At the HSEsol+SOC level, monoclinic SnSi3Ge2N8 (No. 6) shows a mixing enthalpy with respect to Pm SnSi5N8 and Pm SnGe5N8 of 15.34 meV/atom.